Computed values

Within one-shot HSE06 on r²SCAN+rVV10 orbitals and geometries, an isolated slab with 8 metal-atom layers built from bulk P42/nmc Hf0.5Zr0.5O2 in the (100) orientation (indices based on a 3.6 × 3.6 × 5.2 Å unit cell, layered Hf/Zr ordering, 5 adsorbed H2O per face, 37 Å² surface cell) (remark: not checked against measurements; it may have no barrier to the lower form; some molecules are loosely bound and turn easily; sensitive to the arrangement of H; only metastable; the k-mesh can miss a band edge) is found to have an ionisation energy (mean of both faces) of 6.70 eV and an electron affinity (mean of both faces) of 0.76 eV.
a free-standing (010) film of 9 cation layers cut from θ (C2/m) Al2O3 (indexed on a 11.8 × 2.9 × 5.6 Å cell, bare) was studied in r²SCAN+rVV10 (remark: the same calculation in HSE06 missed its lab check; the k-mesh can miss a band edge), where its ionisation energy (from the bulk band edge, mean of both faces) equals 8.51 eV.
a freestanding (100) film of cubic-phase CeO2 (fluorite, space group Fm-3m) with a thickness of 6 cation layers (1 HCl adsorbed on each surface per 29 Å² cell) was studied in HSE06 on r²SCAN+rVV10 geometries (remark: this method missed its lab check; sensitive to the arrangement of H; the k-mesh can miss a band edge), where its ionisation energy (from the bulk band edge, mean of both faces) equals 8.96 eV.
Within r²SCAN+rVV10, an isolated slab with 6 metal-atom layers built from bulk ferroelectric Pca21 ZrO2 in the (001) orientation (polar axis c, 1×2 cell, with 2 × (OH⁻ added on the positive face and H⁺ added on the negative face), doped with 1 N for O and 1 F for O per 53 Å² cell, dopants in the outermost cation layer at the polarization's positive face) (remark: not checked against measurements; includes a lasting rearrangement of the host; sensitive to the arrangement of H; the k-mesh can miss a band edge) is found to have an ionisation energy (polarization's positive face) of 6.32 eV, an ionisation energy (polarization's negative face) of 5.91 eV, an electron affinity (polarization's positive face) of 2.28 eV, an electron affinity (polarization's negative face) of 1.86 eV and a calculated band gap (counting any surface states) of 4.04 eV.
a free-standing (001) film of 6 cation layers cut from monoclinic (P21/c) Hf0.5Zr0.5O2 (Hf and Zr in alternate planes, 2×1 cell, bare, doped with 1 Sr for Hf and 1 O vacancy per 53 Å² cell, dopants in the second cation layer at the face with the lower vacuum level before doping) was studied in r²SCAN+rVV10 (remark: not checked against measurements; includes a lasting rearrangement of the host; the k-mesh can miss a band edge), where its ionisation energy (face with the higher vacuum level before doping) equals 8.11 eV, its ionisation energy (face with the lower vacuum level before doping) equals 7.19 eV, its electron affinity (face with the higher vacuum level before doping) equals 3.78 eV, its electron affinity (face with the lower vacuum level before doping) equals 2.86 eV and its calculated band gap (counting any surface states) equals 4.32 eV.
Within r²SCAN+rVV10, an isolated slab with 6 metal-atom layers built from bulk ferroelectric Pca21 ZrO2 in the (100) orientation (polar axis along c, 1×2 supercell, clean surfaces, 1 Mg substituting for Zr in the outermost cation layer, 1 O vacancy, both per 51 Å² supercell) (remark: not checked against measurements; the doped film is only metastable; the k-mesh can miss a band edge) is found to have an ionisation energy (face near the dopants) of 7.53 eV, an ionisation energy (far face) of 7.53 eV, an electron affinity (face near the dopants) of 3.57 eV, an electron affinity (far face) of 3.57 eV and a calculated band gap (counting any surface states) of 3.96 eV.
Within r²SCAN+rVV10, an unsupported 6-cation-layer Hf0.5Zr0.5O2 (001) slab cleaved from the monoclinic P21/c phase (2×1 cell with Hf and Zr in alternating planes, unpassivated surfaces, 1 Be replacing Hf and 1 O vacancy per 53-Å² cell, dopants in the outer cation layer at the side with the lower vacuum level before doping) (remark: not checked against measurements; the k-mesh can miss a band edge) is found to have an ionisation energy (face with the higher vacuum level before doping) of 7.73 eV, an ionisation energy (face with the lower vacuum level before doping) of 7.02 eV, an electron affinity (face with the higher vacuum level before doping) of 3.73 eV, an electron affinity (face with the lower vacuum level before doping) of 3.03 eV and a calculated band gap (counting any surface states) of 4.00 eV.
Within one-shot HSE06 on r²SCAN+rVV10 orbitals and geometries, an isolated slab with 6 metal-atom layers built from bulk P42/nmc ZrO2 in the (101) orientation (indexed on a 3.6 × 3.6 × 5.2 Å cell, with 2 H2O taken up on each face, doped with 2 Gd for Zr and 1 O vacancy per 45 Å² cell, dopants in the outermost cation layer) (remark: not checked against measurements; sensitive to the arrangement of H; the k-mesh can miss a band edge; 4f levels left out) is found to have an ionisation energy (face near the dopants) of 6.47 eV, an ionisation energy (far face) of 7.70 eV, an electron affinity (face near the dopants) of 0.84 eV, an electron affinity (far face) of 2.07 eV and a calculated band gap (counting any surface states) of 5.63 eV.